{"formula": "nickel pyrovanadate", "sg": "#12", "case": "S atom occupying an O lattice site (S_O) (2-fold site), 1 of 21 replaced", "xc": "DFT (PBEsol)", "net spin magnetization integrated over the cell [Bohr magnetons]": 12, "max. atomic spin moment m_s [Bohr magnetons]": 1.516}
{"formula": "Mg3CdZn3O7", "sg": "Cm", "case": "neutral Mg vacancy (site 1 of 3), 28-atom cell", "xc": "HSE06 hybrid DFT", "remark": "doubtful: the run may have ended in a false, metastable or unconverged electronic or spin state", "net spin magnetization integrated over the cell [Bohr magnetons]": 2}
{"formula": "AgNCO", "sg": "#11", "case": "Se atom occupying an Ag lattice site (Se_Ag), 1 of 8 replaced", "xc": "r2SCAN+rVV10", "net spin magnetization integrated over the cell [Bohr magnetons]": 1, "max. atomic spin moment m_s [Bohr magnetons]": 0.332}
{"formula": "Sr4Zr4O11", "sg": "P1", "case": "Ta substituting for Zr (site 4 of 4), 1 in 8", "xc": "WC", "remark": "doubtful", "net spin magnetization integrated over the cell [Bohr magnetons]": 0.001, "max. atomic spin moment m_s [Bohr magnetons]": 0.000}
{"formula": "Zr₃S₄Se₂", "sg": "#164", "case": "neutral S vacancy defect (Vac_S) (site 1 of 2), calculated in a cell of 36 atoms", "xc": "rVV10", "remark": "doubtful: the moment doesn't fit the electron count, so bands are partly filled on this k-mesh", "net spin magnetization integrated over the cell [Bohr magnetons]": 1.847, "max. atomic spin moment m_s [Bohr magnetons]": 0.234}
{"formula": "orthorhombic zinc silicon nitride", "sg": "#33", "case": "Sb atom occupying a Zn lattice site (Sb_Zn), 1 of 8 replaced", "xc": "GAM", "net spin magnetization integrated over the cell [Bohr magnetons]": 1, "max. atomic spin moment m_s [Bohr magnetons]": 0.273}
{"formula": "LiZnCl₃", "case": "neutral Cl vacancy defect (Vac_Cl) (2-fold site) in a sheet, calculated in a cell of 40 atoms", "xc": "SCAN+rVV10", "net spin magnetization integrated over the cell [Bohr magnetons]": 1, "max. atomic spin moment m_s [Bohr magnetons]": 0.147}
{"formula": "NaZnSO₄F", "sg": "#15", "case": "neutral S vacancy defect (Vac_S), calculated in a cell of 32 atoms", "xc": "r2SCAN meta-GGA", "net spin magnetization integrated over the cell [Bohr magnetons]": 6, "max. atomic spin moment m_s [Bohr magnetons]": 1.483}
{"formula": "VWMoMn", "sg": "F-43m", "case": "Ti substituting for V, 1 in 8", "xc": "r2SCAN meta-GGA", "remark": "doubtful: the moment doesn't fit the electron count, so bands are partly filled on this k-mesh", "net spin magnetization integrated over the cell [Bohr magnetons]": 4.346, "max. atomic spin moment m_s [Bohr magnetons]": 2.475}
{"formula": "tetragonal strontium molybdate", "case": "Sc atom occupying a Sr lattice site (Sc_Sr), 1 of 4 replaced", "xc": "DFT (PBEsol)", "remark": "doubtful", "net spin magnetization integrated over the cell [Bohr magnetons]": 0.415, "max. atomic spin moment m_s [Bohr magnetons]": 0.105}
{"formula": "Sr₂AgO₂Br", "sg": "#166", "case": "Cd atom occupying an Ag lattice site (Cd_Ag), 1 of 4 replaced", "xc": "mBEEF", "net spin magnetization integrated over the cell [Bohr magnetons]": 0.999, "max. atomic spin moment m_s [Bohr magnetons]": 0.153}
{"formula": "wurtzite gallium nitride", "sg": "#186", "case": "Ni atom occupying a Ga lattice site (Ni_Ga), 1 of 18 replaced", "xc": "PBEsol+SOC", "net spin magnetization integrated over the cell [Bohr magnetons]": 2.997, "max. atomic spin moment m_s [Bohr magnetons]": 1.642, "largest orbital moment magnitude on any atom [Bohr magnetons]": 0.118}
{"formula": "benitoite-type BaSi₄O₉", "case": "Ir atom occupying a Si lattice site (Ir_Si) (4-fold site), 1 of 8 replaced", "xc": "DFT (PBEsol)", "net spin magnetization integrated over the cell [Bohr magnetons]": 1, "max. atomic spin moment m_s [Bohr magnetons]": 0.376}
{"formula": "cubic magnesium germanide", "case": "vanadium atom occupying a Mg lattice site, 1 of 32 replaced", "xc": "DFT (PBEsol)", "remark": "doubtful: the moment doesn't fit the electron count, so bands are partly filled on this k-mesh", "net spin magnetization integrated over the cell [Bohr magnetons]": 2.251, "max. atomic spin moment m_s [Bohr magnetons]": 1.969}
{"formula": "manganese gallate", "sg": "#82", "case": "Al atom occupying a Ga lattice site (Al_Ga) (site 2 of 2), 1 of 10 replaced", "xc": "r2SCAN meta-GGA", "net spin magnetization integrated over the cell [Bohr magnetons]": 25, "max. atomic spin moment m_s [Bohr magnetons]": 4.248}
{"formula": "BaSn₂O₃", "sg": "#52", "case": "neutral Sn vacancy defect (Vac_Sn), calculated in a cell of 24 atoms", "xc": "TM", "remark": "doubtful", "net spin magnetization integrated over the cell [Bohr magnetons]": 0.333, "max. atomic spin moment m_s [Bohr magnetons]": 0.079}
{"formula": "LiNbO3-type zinc metatitanate", "case": "Ir atom occupying a Zn lattice site (Ir_Zn), 1 of 8 replaced", "xc": "MS0", "net spin magnetization integrated over the cell [Bohr magnetons]": 1, "max. atomic spin moment m_s [Bohr magnetons]": 0.163}
{"formula": "Mg3CdZn4S8", "sg": "P3m1", "case": "Ag substituting for Mg (site 1 of 3), 1 in 9", "xc": "SOGGA", "remark": "doubtful", "net spin magnetization integrated over the cell [Bohr magnetons]": 0.168, "max. atomic spin moment m_s [Bohr magnetons]": 0.033}
{"formula": "ordered AlP₀.₅As₀.₅", "sg": "#1", "case": "neutral interstitial H (Hᵢ), calculated in a cell of 32 atoms", "xc": "DD-RSH-CAM", "remark": "doubtful", "net spin magnetization integrated over the cell [Bohr magnetons]": 0.500, "max. atomic spin moment m_s [Bohr magnetons]": 0.124}
{"formula": "PbZnS₂", "sg": "#156", "case": "Cl atom occupying a S lattice site (Cl_S) (site 4 of 4), 1 of 16 replaced", "xc": "r2SCAN+D3(BJ)", "remark": "doubtful", "net spin magnetization integrated over the cell [Bohr magnetons]": 0.997, "max. atomic spin moment m_s [Bohr magnetons]": 0.150}
{"formula": "ZnMoO4", "sg": "P2/c", "case": "Cu substituting for Zn, 1 in 4", "xc": "DFT (PBEsol)", "net spin magnetization integrated over the cell [Bohr magnetons]": 1, "max. atomic spin moment m_s [Bohr magnetons]": 0.597}
{"formula": "Cs₂MnF₂Cl₄", "sg": "#139", "case": "neutral Mn vacancy defect (Vac_Mn), calculated in a cell of 36 atoms", "xc": "DFT (PBEsol)", "remark": "doubtful: the moment doesn't fit the electron count, so bands are partly filled on this k-mesh", "net spin magnetization integrated over the cell [Bohr magnetons]": 10.18, "max. atomic spin moment m_s [Bohr magnetons]": 2.522}
{"formula": "Ba₆ZrS₈", "sg": "#225", "case": "neutral S vacancy defect (Vac_S) (5-fold site), calculated in a cell of 30 atoms", "xc": "MS1", "remark": "doubtful", "net spin magnetization integrated over the cell [Bohr magnetons]": 0.444, "max. atomic spin moment m_s [Bohr magnetons]": 0.127}
{"formula": "La₂FeAlO₆", "sg": "#12", "case": "N atom occupying an O lattice site (N_O) (5-fold site), doped with 4.17% nitrogen", "xc": "DFT (PBEsol)", "remark": "doubtful", "net spin magnetization integrated over the cell [Bohr magnetons]": 19, "max. atomic spin moment m_s [Bohr magnetons]": 3.532}